PBE+U gives Pb4CrV3O13 (R3m) a formation enthalpy of -2.04 eV per atom.

DFT (LDA) gives MgZn5O6 (P31m) (+1% biaxial strain in the (10-10) plane) a computed VBM–CBM gap of 1.30 eV.

DFT-r2SCAN predicts that NbAlSr2O6 (P4/mmm) (biaxially strained by -2% in the (100) plane) has a volume of 11.7 Å^3/atom.

DFT (LDA) gives Al4P3As (Amm2) (-3.6% biaxial strain in the (001) plane) (remark: without LO-TO splitting) a highest optical phonon frequency at Γ of 455 cm⁻¹.

DFT (LDA) predicts that a sheet of Sc2Ge2Se5 (in-plane εxx = εyy = -1%) has an ionization potential of 5.76 eV.

DFT (LDA) predicts that ReWS3Se (P3m1) (remark: doubtful: it includes the strain energy of another functional's geometry) has a formation enthalpy of -0.66 eV per atom.

DFT-r2SCAN gives Ti3HfSi2Ge2 (Pm) (biaxially strained by -0.75% in the (001) plane) a mean density of states in a window of roughly ±0.2 eV centred on EF of 0.286 states/eV per atom, a strain energy of 1.632 meV per atom and a ⟨σ∥⟩ (tension positive) of -2.068 GPa.

SevenNet-0 (machine-learned potential) gives RuZrBa2O6 (P4/mmm) a lowest zone-center optical phonon frequency (negative if imaginary) of 74.57 cm⁻¹.

Stillinger-Weber (force field) gives ZnHgTe2 (R3m) a G_VRH of 17.08 GPa, a Hill Young's modulus EH of 45.81 GPa, an elastic modulus C11 of 78.08 GPa, an elastic modulus C12 of 38.25 GPa, an elastic modulus C13 of 32.88 GPa and an elastic modulus C33 of 69.32 GPa.

DFT (LDA) gives Y2ScGaN4 (P4mm) a formation enthalpy of -1.65 eV per atom.

DFT-PBE predicts that Al2LuLaO6 (R32) ((0001) in-plane biaxial strain of +3%, no out-of-plane cell relaxation) has a directionally averaged hole effective mass (harmonic mean) of 0.919 m₀ and a ⟨σ∥⟩ (tension positive) of 13.04 GPa.

DFT-PBE predicts that W2O3S3 (Cmmm) (remark: doubtful: the average over energy may be far from the value at the Fermi level itself, and can even change the other way) has a mean density of states in a window of roughly ±0.2 eV centred on EF of 0.288 states/eV per atom.

WC predicts that VTiZr2Si4 (Pmmm) (at 5 GPa) has a mean density of states in a window of roughly ±0.2 eV centred on EF of 0.525 states/eV per atom.

DFT-PBE predicts that AuPtNb6 (Pm-3) (biaxially strained by -1.6% in the (001) plane) has a mean density of states in a window of roughly ±0.2 eV centred on EF of 1.206 states/eV per atom, a strain energy of 13.03 meV per atom and a ⟨σ∥⟩ (tension positive) of -7.188 GPa.

PBE0@PBE gives HfSSe (R3m) a computed Eg (direct) of 2.503 eV.

DFT-PBE gives Ti6Fe7Ga16 (I4/mmm) a net magnetic moment μ of 0.05 μ_B/atom.

DFT-PBE gives Ba2ZrTiO6 (Pmm2) (at 4 GPa) (remark: doubtful) a directionally averaged hole effective mass (harmonic mean) of 1.264 m₀.

Tersoff (force field) predicts that GeSi13 (Cm) has a G_VRH of 52.40 GPa, a Hill Young's modulus EH of 133.0 GPa, a ν_VRH of 0.269, a Vickers hardness predicted by an empirical model of 7.912 GPa, a polycrystalline longitudinal elastic wave velocity vl of 8.036 km s⁻¹ and a speed of sound (shear waves, polycrystal) of 4.516 km s⁻¹.

DFT-r2SCAN gives W2NbCN2 (P3m1) (at 4 GPa) a change in cell volume of -1.547 %.

DFT-PBEsol gives HfVTi2O8 (Cmmm) (+1.6% uniaxial strain along [100], other dimensions held) a net magnetic moment μ of 0.08 μ_B/atom.

DFT-PBE predicts that LiPt7 (Fm-3m) has a computed VBM–CBM gap of 0.00 eV.

GFN1-xTB (tight binding) gives AlGaInAs3 (P3m1) a volume of 23.8 Å^3/atom.

Experimentally, Si3N4 (amorphous) at ambient pressure has a band gap of 5.0 eV (stoichiometric). WC gives willemite-II Si3N4 (at 4 GPa) a computed VBM–CBM gap of 3.89 eV.

DFT-PBE gives WNbCN (P3m1) a volume of 10.8 Å^3/atom.

DFT-PBEsol predicts that CuNaS (P4/nmm) has an elastic modulus C13 of 36.23 GPa, an elastic modulus C33 of 84.11 GPa, an elastic modulus C44 of 28.67 GPa, a ν_VRH of 0.276, a polycrystalline longitudinal elastic wave velocity vl of 4.818 km s⁻¹ and a speed of sound (shear waves, polycrystal) of 2.680 km s⁻¹.

HSE06@PBE gives SrHfS3 (P4mm) a computed VBM–CBM gap of 1.65 eV.

rev-vdW-DF2 predicts that GeSn2C3 (P3m1) (at 8 GPa) has a change in cell volume of -8.507 %.

WC predicts that Pt2Sb3 (P63/mmc) (remark: doubtful: it includes the strain energy of another functional's geometry) has a formation enthalpy of -0.30 eV per atom.

DFT-PBEsol predicts that Zn4MgO5 (R3m) has a volume of 11.8 Å^3/atom.

HSE06@PBE gives ZrSi3O8 (P3m1) a computed Eg (direct) of 6.168 eV.

PBE+D3(BJ) predicts that MoTaS3Se (P3m1) has a volume of 18.7 Å^3/atom.

DFT-PBE predicts that TlAg (P4/mmm) has a mean density of states in a window of roughly ±0.2 eV centred on EF of 0.345 states/eV per atom, a G_VRH of 3.70 GPa, a Hill Young's modulus EH of 10.76 GPa, an elastic modulus C11 of 43.77 GPa, an elastic modulus C12 of 35.92 GPa and an elastic modulus C13 of 40.58 GPa.